Simulation summary

## α-Si₃N₄, Mg interstitial defect
r2SCAN with HSE06 band edges results
remark: a lower state may be missing; such peaks were too low in GaN
emission maximum assuming radiative hole capture by a center of charge 0: 2.39 eV

## rutile SnO2 [P42/mnm], Ge on Sn's site
r2SCAN with HSE06 band edges + a polaron self-interaction correction results
remark: such peaks were too low in GaN
Eem (radiative e⁻ capture, initial charge +1): 1.59 eV